Calculated properties

* (111) face of bare aluminum, ordered monolayer of the carboxylic acid C5H10O2 (R-COOH → RCOO* + ½ H2, R = butyl), 4.15 molecules per nm², 2 per cell: optB88-vdW on rev-vdW-DF2 geometries (remark: this kind of calculation missed its lab check; such changes were mostly too negative; noisy by about 0.05 eV; a thicker slab binds a little more weakly) overlayer-induced change in work function ΔW -1.59 eV
* bare RuAl(110), ordered monolayer of the phosphonic acid C4H11O3P (R-PO(OH)2 → RPO3H* + ½ H2, R = butyl), 3.99 molecules per nm², 1 per cell: BEEF-vdW on rev-vdW-DF2 geometries (remark: this kind of calculation missed its lab check; r2SCAN+rVV10's magnetism here may be an artefact; such changes were mostly too negative) overlayer-induced change in work function ΔW -0.95 eV
* diamond(111) fully terminated by H, one H per top-layer C atom, ordered monolayer of the alkene C10H20 (C-H* + R-CH=CH2 → C-CH2CH2R*, R = octyl), 5.21 molecules per nm², 2 per cell: BEEF-vdW on rev-vdW-DF2 geometries (remark: this kind of calculation missed its lab check; such changes were mostly too negative) ΔΦ (vacuum level shift, no band bending) -0.40 eV
* (10-10) face of bare ruthenium, ordered monolayer of the thiol C4H10S (R-SH → RS* + ½ H2, R = butyl), 3.49 molecules per nm², 2 per cell: optB88-vdW on rev-vdW-DF2 geometries (remark: this kind of calculation missed its lab check; such changes were mostly too negative; noisy by about 0.05 eV) overlayer-induced change in work function ΔW -1.32 eV
* clean β-Ga2O3(010) slab, ordered monolayer of the amine C4H11N (R-NH2 → RNH2*, R = butyl), 4.37 molecules per nm², 3 per cell: BEEF-vdW on rev-vdW-DF2 geometries (remark: this kind of calculation missed its lab check; such changes were mostly too negative; includes a rearrangement of the surface) ΔΦ (vacuum level shift, no band bending) -2.44 eV
* bare CoSi2(111), ending in a Si-Co-Si trilayer, ordered monolayer of the thiol C10H5F17S (R-SH → RS* + ½ H2, R = 1H,1H,2H,2H-perfluorodecyl), 2.34 molecules per nm², 2 per cell: r2SCAN+rVV10 on rev-vdW-DF2 geometries (remark: this kind of calculation missed its lab check; such changes were mostly too negative) overlayer-induced change in work function ΔW -0.42 eV
* (111) face of bare nickel, ordered monolayer of the phosphonic acid C18H39O3P (R-PO(OH)2 → RPO3H* + ½ H2, R = octadecyl), 4.81 molecules per nm², 1 per cell: rev-vdW-DF2 (remark: this kind of calculation missed its lab check; such changes were mostly too negative) overlayer-induced change in work function ΔW -1.39 eV
* (111) face of bare platinum, ordered monolayer of the thiol C12H23F3S (R-SH → RS* + ½ H2, R = 12,12,12-trifluorododecyl), 3.75 molecules per nm², 1 per cell: BEEF-vdW on rev-vdW-DF2 geometries (remark: this kind of calculation missed its lab check; such changes were mostly too negative) overlayer-induced change in work function ΔW -0.86 eV